r2SCAN+D3(BJ) predicts that monoclinic TiPt3SSe7 (#6) has a volume of 21.4 Å³/atom.